First-principles data

At the optB86b-vdW level, Al4Co6NiCu (space group I4/mmm, #139) (remark: doubtful: it includes the strain energy of another functional's geometry) shows an energy of mixing ΔE_mix (reference states: CuCo3Al2 and NiCo3Al2, both in space group P4/mmm) of 1.661 meV atom⁻¹.